dissociation of adsorbed MoO<sub>2</sub>F<sub>2</sub> into adsorbed MoO<sub>2</sub>F and F on B-precovered Mo(110) (23.2 B atoms per nm²), simulation cell of 1.12 nm² in the surface plane | RPBE//rev-vdW-DF2 (remark: it binds differently on the clean surface) | transition-state energy relative to that on the clean surface, both referenced to the gas phase 2.67 eV
HCl/hexagonal La<sub>2</sub>O<sub>3</sub>(0001) (clean), coverage 0.83 per nm², reacted: split into Cl (on La) and H (on O), 1 Cl-H bond opened | HSE06-D3//r2SCAN+rVV10 (remark: not checked against measurements; other products may be lower) | E<sub>ads</sub> for reactive adsorption from the gas phase (negative if exothermic) -2.11 eV
Si [Fd-3m], interstitial Pd at the coherent twin boundary on (111), charge 0 | HSE06 on r2SCAN geometries (VASP) (remark: not checked against measurements) | segregation energy for the most stable site in the planar fault, with negative values meaning binding -0.059 eV
a-SiO<sub>2</sub> with an OH site density of 4.1 sites/nm², Mo(CO)6 adsorbed on a full inhibitor layer of 1,2,4-triazole (bound by triazole + OH* → C2H2N3* + H2O; 3.4 per nm²), lateral cell area: 1.45 nm² | transition-state theory on ωB97M-V//r2SCAN+rVV10 (remark: not checked against measurements; one patch of a glass that a learned potential made; the slab has a lower form; with estimated vibrations) | Arrhenius activation energy for molecular desorption (250 °C) 0.53 eV | decadic logarithm of the molecular desorption rate constant in s⁻¹ at 150 °C 10.1 | decadic logarithm of the molecular desorption rate constant in s⁻¹ at 250 °C 11.3 | decadic logarithm of the molecular desorption rate constant in s⁻¹ at 350 °C 12.1
bare, unpassivated (0001) surface of the α polymorph of Al<sub>2</sub>O<sub>3</sub>, surface Al atom (bonded to 3 O, and to N of the adsorbate; 0.3 Å above the adsorbate-free surface's top heavy atom) beside intact adsorbed NH3, θ = 0.73 nm⁻² | r2SCAN on r2SCAN+rVV10 geometries | net Bader charge of the aluminum atom in the ground state 2.47 e | q<sub>Bader</sub>(Al) with the core hole (hole charge included) 2.95 e
isolated neutral Zr–Te atom pair, lowest-lying state found, measured from the free-atom dissociation limit | scalar-relativistic MP2 (remark: not checked against measurements; less sure, as one determinant describes the pair poorly) | interatomic potential at 1.4 Å 53.15 eV
CoSi<sub>2</sub> [Fm-3m], freestanding 1.24 nm thick membrane with (100) surface orientation, made, conduction along [011] at 300 K, ordered array of 7.1 fluorine adatoms per nm² on the upper face of 9 atomic layers ending in silicon on both sides | PBEsol on rescaled r2SCAN geometries (remark: not checked against measurements) | ballistic conductance divided by width (G<sub>b</sub>/W) 12.8 G₀/nm | Sharvin conductance per unit area 0.799 ×10¹⁵ S/m² | ballistic conductance per unit area relative to bulk 0.994 | fraction of bulk conductivity at the same constant scattering time 0.769 | ballistic conductance normalized to the clean-film value in the same crystallographic direction 0.927
the gas-phase reaction Ir(EtCp)(C2H4)2 + NH3 → Ir(NH2)(C2H4)2 + EtCpH | r2SCAN-D4//PBE0-D3(BJ) (remark: not checked against measurements) | heat of reaction at 298 K (ΔH, negative if exothermic) 205.4 kJ mol⁻¹
4H-SiC [P63mc], Pt on C's site, 4H polytype, quasi-cubic (k) C site, charge +2, no free-carrier scattering, 1e20 defects/cm³ | r2SCAN + T-matrix and Boltzmann transport (remark: this method missed its lab check on dopants that give free carriers; the defect's scattering is probably a little low) | mean phonon relaxation rate due to defect scattering at 2 THz 95 ns⁻¹ | mean phonon relaxation rate due to defect scattering at 3 THz 560 ns⁻¹ | mean phonon relaxation rate due to defect scattering at 4 THz 100 ns⁻¹ | mean phonon relaxation rate due to defect scattering at 6 THz 47 ns⁻¹ | mean phonon relaxation rate due to defect scattering at 8 THz 110 ns⁻¹ | mean phonon relaxation rate due to defect scattering at 12 THz 150 ns⁻¹
amorphous InGaZnO4 with 6.9 OH per nm², reaction O-Ti(OiPr)3* + H2O → O-Ti(OH)(OiPr)2* + iPrOH (co-reactant's ligand exchange; following O-H* + Ti(OiPr)4 → O-Ti(OiPr)3* + iPrOH; the grafted Ti is bonded to one O and one OH of the surface), 1.16 nm² cell | HSE06-D3(BJ)//r2SCAN+rVV10 (remark: r2SCAN+rVV10 missed its lab check on barriers; one patch of a glass that a learned potential made) | activation barrier relative to the adsorbed state 0.98 eV | E<sub>TS</sub> relative to separated reactants 0.02 eV | energy barrier of the reverse surface reaction, from adsorbed products 0.51 eV | overall energy barrier including desorption (largest rise from any state to a later one) 1.06 eV
OH⁻-mediated Si–N bond breaking in the Si(NH<sub>2</sub>)<sub>3</sub>-N(SiH<sub>3</sub>)<sub>2</sub> cluster model of silicon nitride in water, extra explicit waters: 3, etchant: 1 M, mechanism: associative | ωB97M-V/C-PCM//B3LYP-D4 (remark: this method missed its lab check) | relative Gibbs energy of the pre-reactive complex (25 °C, separated reactants as zero) 37.9 kJ mol⁻¹ | ΔG‡(TS1) vs. separated reactants (Si–O formation, 25 °C) 64.2 kJ mol⁻¹ | ΔG(INT) vs. separated reactants (adduct, 25 °C) 38.3 kJ mol⁻¹ | Gibbs energy of the Si–N cleavage transition state (TS2) at 25 °C measured from the reactants at infinite separation 60.9 kJ mol⁻¹ | G(product complex) − G(separated reactants) at 25 °C -17.9 kJ mol⁻¹
β-Si<sub>3</sub>N<sub>4</sub> [P6<sub>3</sub>/m], silver interstitial, net charge +1 e | DFT (r2SCAN) (remark: such values missed their lab check; the frozen core may make Si's shifts 10 to 20% too large) | Si 2p ΔBE (initial state, defective minus perfect crystal, 3-atom average at 2.7 Å from the defect center) 0.68 eV | Si 2p ΔBE (initial state, defective minus perfect crystal, 3-atom average at 3.1 Å from the defect center) 0.60 eV
decomposition of surface-bound SiH<sub>4</sub> to surface-bound SiH<sub>3</sub> and hydrogen adatom on Ru(10-15) | harmonic transition-state theory on r2SCAN+rVV10//rev-vdW-DF2 (remark: the same calculation in rev-vdW-DF2 missed its lab check on barriers; it probably has a faster way to split; no saddle, as the path falls straight to the products; a reactant or product has no intact minimum) | log10(k<sub>rev</sub>/s⁻¹) at 300 °C, per site at unit coverages 10.3
the reaction Al(EtCp)I* → Al(EtCp)* + I* on Al/Co-terminated CoAl(110) | rev-vdW-DF2 (remark: an earlier saddle may be higher) | aluminum-iodine distance in the activated complex (bond being broken) 4.21 angstrom | TS imaginary mode frequency with a frozen slab (absolute value) 25 cm^-1 | zero-point energy correction to the forward activation energy -0.02 eV
hexagonal GaN, nitrogen-site vacancy adjacent to substitutional phosphorus on the nitrogen site, charge 0, spin 1/2, about Cs symmetry, nucleus: Ga with 2 N at 1.96 Å, 1 P at 2.26 Å and 1 Ga at 2.65 Å, 3.15 Å from the atom with the most spin | hybrid DFT (HSE06) (remark: the isotropic part lacks core polarization) | ⁶⁹Ga A-tensor eigenvalue of least magnitude 955 MHz | ⁶⁹Ga A-tensor eigenvalue of intermediate magnitude 956 MHz | largest-magnitude principal value of the ⁶⁹Ga hyperfine tensor 1056 MHz
gas-phase dissociation SnMe(NMe2)⁻ → Sn(NMe2)⁻ + CH3 | ωB97M-V//ωB97X-D3(BJ) (remark: not checked against measurements) | energy of dissociation at 0 K 2.28 eV
monoclinic HfO<sub>2</sub>, substitutional nickel on the hafnium site, ground-state configuration in each charge state | hybrid DFT (HSE06) (remark: the spin is unsure; the supercell may bias an open shell's anisotropy; not checked against measurements) | algebraically smallest eigenvalue of P<sub>ij</sub>, the elastic dipole tensor, in the -1 charge state with E<sub>F</sub> at the valence-band edge (positive if the crystal expands) -9.4 eV | elastic dipole P<sub>mid</sub> (intermediate eigenvalue, positive for outward expansion of the crystal), charge -1, E<sub>F</sub> = VBM -2.4 eV | P<sub>1</sub> in the -1 charge state for E<sub>F</sub> = E<sub>v</sub> (elastic dipole principal values ordered P<sub>1</sub> ≥ P<sub>2</sub> ≥ P<sub>3</sub>, positive for dilatation of the crystal) 0.1 eV
SiBr4 adsorbed on Si-terminated Mo5Si3(110) | detailed balance with unit sticking on r2SCAN+rVV10//rev-vdW-DF2 (remark: the same calculation in rev-vdW-DF2 missed its lab check on binding energies) | log10 of the thermal desorption rate constant k<sub>des</sub> in s⁻¹ at 200 °C 11.5 | log10 of the thermal desorption rate constant k<sub>des</sub> in s⁻¹ at 300 °C 12.3 | log10 of the thermal desorption rate constant k<sub>des</sub> in s⁻¹ at 400 °C 12.8
CH<sub>2</sub>C on Ir(111) with 3.9 preadsorbed I atoms per nm², simulation cell of 1.03 nm² in the surface plane | rev-vdW-DF2 (remark: this method missed its lab check on clean surfaces) | ΔE<sub>form</sub> (ref. CH<sub>4</sub>(g) and H<sub>2</sub>(g)) 1.76 eV | E<sub>ads</sub> − E<sub>ads</sub>(clean surface), positive if weaker 0.41 eV
an O vacancy near the interface of monoclinic HfO2(001) on amorphous SiO2, 3.5 Å into the amorphous SiO2 from interface 2, at a site bonded to 2 Si | DFT (r2SCAN) (remark: one site in one model; shallow levels aren't counted; includes a wider rearrangement of the stack) | lowest-energy charge state with the Fermi level at the valence-band maximum of monoclinic HfO<sub>2</sub> 2 e | most stable charge state with the Fermi level at the conduction-band minimum of monoclinic HfO<sub>2</sub> 0.00 e
[Ce(H<sub>2</sub>O)<sub>8</sub>]³⁺(aq) + SO<sub>4</sub>²⁻(aq) ⇌ [Ce(SO<sub>4</sub>)(H<sub>2</sub>O)<sub>7</sub>]⁺(aq) + H<sub>2</sub>O, ligand, in any protonation state: sulfate | ωB97M-V/SMD//B3LYP-D4 with 12 explicit outer waters (remark: this method missed its lab check; the method's mean absolute error on like measurements is 1.8 log units) | log₁₀ K<sub>bind</sub> (25 °C) 5.1 | standard reaction free energy ΔG° at 25 °C -29.0 kJ mol⁻¹
Rh [Fm-3m], free-standing 0.96 nm diameter [110] nanowire, 14 atoms per repeat | DFT (r2SCAN) (remark: not checked against measurements; magnetic here, unlike the bulk, perhaps spuriously) | energy ΔE above the bulk crystalline phase (T = 0 K) 0.921 eV atom⁻¹ | (E − E<sub>bulk</sub>)/A at 0 K (A the nominal surface area) 2.56 J/m^2
the Σ65 (970)[001] symmetric tilt grain boundary in bcc W | RPBE (remark: not checked against measurements) | work of separation 4.79 J/m^2
Al<sub>2</sub>MgO<sub>4</sub> spinel, substitutional copper on the magnesium site | G₀W₀@r2SCAN + r2SCAN relaxation energies (remark: less sure for a partly filled d or f shell; the host's gap may be too narrow; not converged with the cell's size; not checked against measurements) | (−/0) defect level above the top of the valence band 5.46 eV